{"formula": "MgNi2Ga", "sg": "Fm-3m", "xc": "DFT (PBEsol)", "formation energy per atom [eV/atom]": -0.33}
{"formula": "PtRhNiAl3", "sg": "I4/mmm", "xc": "AM05", "DOS near E_F (about ±0.4 eV) [states/eV per atom]": 0.387}
{"formula": "GdCo2Ge2", "sg": "I4/mmm", "xc": "DFT (PBEsol)", "remark": "not the ground state", "volume per atom [Å3/atom]": 15.4}
{"formula": "orthorhombic KCNS", "xc": "DFT (PBEsol)", "remark": "doubtful: the result may have an error that comes from the set-up or the analysis", "electron band mass [mₑ]": 0.92}